{"formula": "tetragonal germania", "case": "v_O–Si_Ge, charge +1, spin 1/2, about C2v symmetry, nucleus: Ge with 6 O at 1.87 to 1.91 Å, 3.42 Å from the atom with the most spin, mean of 4 alike", "xc": "r2SCAN on HSE06 geometries", "remark": "this charge is never the stable one; the isotropic part lacks core polarization", "isotropic component of the germanium-73 hyperfine tensor [MHz]": -12.8, "⁷³Ge dipolar hyperfine constant T (A∥ = a_iso + 2T) [MHz]": -0.29}
{"formula": "diamond-cubic Ge", "sg": "Fd-3m", "case": "Mg on Ge's site, at the measured lattice, charge -1, spin 1/2, about Cs symmetry, nucleus: Ge with 3 Ge at 2.42 to 2.44 Å and 1 Mg at 2.51 Å, 4.17 Å from the atom with the most spin, mean of 2 alike", "xc": "HSE", "remark": "not fully relaxed; probably depends on the cell's size; sensitive to the k-mesh; the isotropic part lacks core polarization", "isotropic component of the germanium-73 hyperfine tensor [MHz]": -5.31, "⁷³Ge dipolar hyperfine constant T (A∥ = a_iso + 2T) [MHz]": -2.09}